crystal & symmetry & system & functional & remark & result \\
\hline
rutile-type TiO$_2$ with 1 substitutional Ca on the Ti sublattice and 2 interstitial H per 16-formula-unit cell & - & most stable configuration found, cell and ions fully relaxed, P1 symmetry, ideal rutile axes (a ≤ b) & DFT-LDA & the same calculation in r2SCAN+rVV10 missed its lab check; the rutile cell can't hold a distortion that may lower it; undoped rutile TiO2 comes out much too soft & frequency of the soft mode polarized along a 168 1/cm; soft-mode frequency along the b axis 169 1/cm; soft-mode frequency along the c axis 151 1/cm; a-axis soft-mode contribution normalized to the a-axis ionic dielectric constant 0.37; ratio of the soft-mode dielectric strength to the ionic permittivity along b 0.35; proportion of the ionic dielectric response along c arising from the soft phonon 0.40 \\
bare TiN(100) & - & MoO2Br2 adsorbed on a full inhibitor layer of acetylacetone (enol) (bound by Hacac → C5H7O2* + ½ H2; 3.4 per nm²), 1.78 nm² cell & transition-state theory on optB88-vdW//r2SCAN+rVV10 & not checked against measurements; its electronic state is in doubt; the adsorbed precursor is ionized, so this holds only at about one per cell; with estimated vibrations & molecular desorption activation energy from the local Arrhenius slope at 400 °C 0.97 eV; log10 of the molecular desorption rate constant in s⁻¹ at 250 °C 7.6; log10 of the molecular desorption rate constant in s⁻¹ at 400 °C 9.7; log10 of the molecular desorption rate constant in s⁻¹ at 550 °C 11.0 \\
amorphous InGaZnO$_4$ quenched at 3 K/ps & - & O atom (bonded to 2 In, 1 Ga and 1 Zn at 1.88 to 2.32 Å), quenched sample no. 5, free of defects & HSE06 on r2SCAN geometries & such values missed their lab check; a learned potential made the glass; the sign means little, as η is near 1 & ¹⁷O QCC (C_Q) -3.66 MHz \\
amorphous SiBCN network in which 8% of the atoms are hydrogen (simulation cell Si$_{28}$B$_{24}$N$_{54}$C$_8$H$_{10}$) & - & reaction B-C + H2O → B-OH + H-C of one molecule with one B-C bond, at one 1.61 Å bond taken as typical, where the attacked boron bonds to 2 N and 1 C and the departing carbon to 1 B and 3 Si, making angles of 102°, 110° and 132° with the bond & r2SCAN+rVV10 & this method missed its lab check on reaction energies; the glass is a bond-switching model; this glass's gap and easiest reactions may be those of defects & overall reaction energy from the free gas molecule and guest-free glass to the product (negative if downhill) -1.05 eV \\
the gas-phase ligand exchange Ir(acac)(CO)2 + SiH2I2 → IrI(CO)2 + SiH2IOC(CH3)(CHC(CH3)(O)) & - & acac: acetylacetonate & transition-state theory with Eckart tunneling on r2SCAN-D4//ωB97X-D3(BJ) & not checked against measurements & base-10 logarithm of the limiting high-pressure rate constant k$_∞$ in cm³ molecule⁻¹ s⁻¹ at 100 °C -26.6; base-10 logarithm of the limiting high-pressure rate constant k$_∞$ in cm³ molecule⁻¹ s⁻¹ at 200 °C -24.3; base-10 logarithm of the limiting high-pressure rate constant k$_∞$ in cm³ molecule⁻¹ s⁻¹ at 300 °C -22.8; base-10 logarithm of the limiting high-pressure rate constant k$_∞$ in cm³ molecule⁻¹ s⁻¹ at 400 °C -21.7 \\
alpha-quartz SiO2 & P3221 & P on Si's site next to Zr on Si's site, charge +1, C1 symmetry & HSE06 at r2SCAN's lattice & - & average distance between the defect P atom and 4 neighboring O atoms 1.527 angstrom \\
aluminium arsenide & F-43m & sheared along [11-2] on (111), cell otherwise free to relax & r2SCAN meta-GGA & on a k-mesh that may miss the band edges & calculated bandgap under a shear strain of 38.5% 0.00 eV; calculated bandgap under a shear strain of 42% 0.00 eV; calculated bandgap under a shear strain of 45.5% 0.00 eV; calculated bandgap under a shear strain of 49% 0.00 eV \\
Mo in place of one Al atom in the top plane of the Al/Rh-terminated RhAl(110) surface & - & - & rev-vdW-DF2 & this method missed its lab check on pure metals & Mo-for-Al substitution energy vs. solid molybdenum and aluminum 2.96 eV; solute segregation energy (zero at the corresponding site 4.3 Å deep, negative where this site is more stable) -0.49 eV \\
Al at the (11-23)[1-100] symmetric tilt grain boundary of hcp Ru & - & 1 solute atom per 0.83 nm² & r2SCAN meta-GGA & this method missed its lab check & E$_{seg}$,min (from a bulk Ru substitutional site, negative if bound) -0.79 eV \\
gas-phase dissociative ionization e⁻ + GeMe(vinyl) → GeMe + C2H3⁺ + 2 e⁻ & - & - & B2GP-PLYP-D3(BJ)//ωB97X-D3(BJ) & not checked against measurements & 0 K thermochemical threshold energy 11.80 eV \\
amorphous phase of In-Ga-Zn-O with 1:3:2 cation stoichiometry & - & Ga atom (bonded to 4 O at 1.82 to 1.86 Å) (the 3rd highest in coupling of 3 such), quenched sample no. 7, free of defects & LAK on r2SCAN geometries & such values missed their lab check; a learned potential made the glass; the sign means little, as η is near 1 & ⁷¹Ga NMR quadrupolar coupling parameter C_Q -14.2 MHz \\
Si(NHSiH$_3$)$_2$(NH$_2$)-NHSiH$_3$ + H$_3$O⁺ acid hydrolysis reaction in water (Si–N cleavage, silicon nitride cluster model) & - & 3 extra explicit H2O, [etchant] = 1 M, associative pathway & LC-ωPBE-D3(BJ)/SMD//B3LYP-D4 & this method missed its lab check; the change with temperature is unreliable; ωB97M-V's Si-N barriers are far below those from measured etch rates & log10 of the reaction rate per bond in 1/s from the Eyring equation at 80 °C with 1 M etchant 7.9; log10 of the reaction rate per bond in 1/s from the Eyring equation at 160 °C with 1 M etchant 7.2 \\